lanthanum substituted on the hafnium site at the 180° domain wall on (100) in ferroelectric Pca2_1 HfO2, tetragonal motif maintained across the boundary, polar layers not offset, defect with charge -1 at (0.5, 0, 0.5) in the paraelectric parent cell, 51 Å² of boundary per defect by r²SCAN+rVV10 (remark: not checked against measurements; the fixed cell favours places midway through a step; uncorrected for its images' field, which can attract the wall) -> binding energy to the wall (positive if they attract) 0.074 eV
nitrogen substituted on the oxygen site at the 180° domain wall on (100) in ferroelectric Pca2_1 Hf0.5Zr0.5O2, with the tetragonal pattern reversed and the polar layers in register, cations ordered in planes that alternate along c, charge -1, defect at (0.25, 0.25, 0.25) of the non-polar parent's cell, 4-fold O site, one defect per 51 Å² of wall by LDA on r²SCAN+rVV10 geometries (remark: not checked against measurements; a lower state, in which the wall leaves or distant rows reverse, isn't counted; uncorrected for its images' field, which can attract the wall) -> binding energy to the wall (positive if they attract) -0.016 eV
Li_Zn at the 180° (11-20) domain wall in wurtzite ZnO, armchair IDB, charge state q = -1, defect coverage of 1 per 116 Å² of domain wall by r²SCAN on r²SCAN+rVV10 geometries (remark: not checked against measurements; uncorrected for its images' field, which can attract the wall) -> binding energy to the wall (positive if they attract) 0.022 eV, size of its energy difference between the two domains 0.000 eV
interstitial O at the 180° domain wall on (010) in polar orthorhombic (Pca21) Hf0.5Zr0.5O2, sign change of the tetragonal order parameter at a locally Pbca wall, polar sheets in register, layer-by-layer cation order along c, charge -2 defect at (x, y, z) = (0, 0, 0.5) of the nonpolar parent cell, one every 53 Å² of wall by PBEsol on r²SCAN+rVV10 geometries (remark: not checked against measurements; the defect partly reverses its neighbours; the defect changes its form as the wall passes; a layer can be half reversed, so the wall's places are only nominal; the extra O can hold its layer partly reversed; uncorrected for its images' field, which can attract the wall) -> binding energy to the wall (positive if they attract) 0.020 eV
F-doped tetragonal PbTiO3 (F on the O site at a head-to-tail 90° (101) domain wall), one defect per 89 Å² of domain wall, in charge state +1, at reduced coordinates (0.5, 0.5, 0) of the nonpolar parent cell by HSE06 on r²SCAN+rVV10 geometries (remark: not checked against measurements; the periodic cell distorts the wall's potential step; uncorrected for its images' field, which can attract the wall) -> binding energy to the wall (positive if they attract) 0.240 eV, size of its energy difference between the two domains 0.006 eV
Ga_Zn at the 180° (11-20) domain wall in wurtzite ZnO, armchair IDB, charge state q = +1, defect coverage of 1 per 116 Å² of domain wall by r²SCAN on r²SCAN+rVV10 geometries (remark: not checked against measurements; uncorrected for its images' field, which can attract the wall) -> binding energy to the wall (positive if they attract) 0.033 eV, size of its energy difference between the two domains 0.001 eV
paired Al_Hf and V_O at the 180° DW on (100) in o-HfO2 (Pca2_1), with the tetragonal pattern reversed and the polar layers in register, charge +1, defect at (0, 0, 0) and (-0.25, -0.25, 0.25) of the non-polar parent's cell, 3-fold O site, one defect per 51 Å² of wall by HSE06 on r²SCAN+rVV10 geometries (remark: not checked against measurements; the wall slides freely from some places; uncorrected for its images' field, which can attract the wall) -> binding energy to the wall (positive if they attract) 0.685 eV
beryllium substituted on the hafnium site at the 180° domain wall on (010) in ferroelectric Pca2_1 Hf0.5Zr0.5O2, sign change of the tetragonal order parameter at a locally Pbca wall, polar sheets in register, layer-by-layer cation order along c, charge -2 defect at (x, y, z) = (0, 0, 0) of the nonpolar parent cell, one every 53 Å² of wall by r²SCAN on r²SCAN+rVV10 geometries (remark: not checked against measurements; the two domains differ here, though by symmetry they shouldn't; uncorrected for its images' field, which can attract the wall) -> binding energy to the wall (positive if they attract) 0.011 eV, size of its energy difference between the two domains 0.020 eV
paired Sc_Al and V_N at the 180° DW on (21-30) in wz-AlN, IDB* wall with one kink per 2.5 unit cells, moving by kink propagation, q = +1, defect sites (0.333, 0.667, 0) and (0.333, 0.667, -0.5) in the non-polar parent cell, wall area per defect 82 Å² by r²SCAN on r²SCAN+rVV10 geometries (remark: not checked against measurements; uncorrected for its images' field, which can attract the wall) -> binding energy to the wall (positive if they attract) 0.247 eV, size of its energy difference between the two domains 0.211 eV
vacant O site at the 180° domain wall lying in the (010) plane of the polar o-phase (Pca2₁) of HfO2, same tetragonal distortion in both domains, no polar-layer offset, q = 0, defect at nonpolar parent coordinates (0.25, 0.75, 0.25), 3-coordinate O site, 53 Å² of DW per defect by r²SCAN+rVV10 (remark: not checked against measurements) -> binding energy to the wall (positive if they attract) 0.070 eV, size of its energy difference between the two domains 0.001 eV
substitutional Nd on the Li site at the 180° (11-20) domain wall of LiNbO3 (R3c), Y-type wall, q = +2, defect at (0.25, 0.25, 0.25) in the rhombohedral cell of the paraelectric parent, 82 Å² of wall per defect by LDA on r²SCAN+rVV10 geometries (remark: not checked against measurements; uncorrected for its images' field, which can attract the wall) -> binding energy to the wall (positive if they attract) 0.119 eV, size of its energy difference between the two domains 0.002 eV
paired Gd_Hf and V_O at the 180° DW on (010) in o-Hf0.5Zr0.5O2 (Pca2_1), tetragonal pattern maintained, in-register polar layers, cation planes alternating along the c axis, defect charge +1, sites (0, 0, 0) and (0.25, -0.25, 0.25) in nonpolar parent coordinates, O site with CN = 3, DW area per defect 53 Å² by HSE06 on r²SCAN+rVV10 geometries (remark: not checked against measurements; the wall slides freely from some places; the wall is held partway through a step, so it depends on the defects' spacing; uncorrected for its images' field, which can attract the wall) -> binding energy to the wall (positive if they attract) 0.516 eV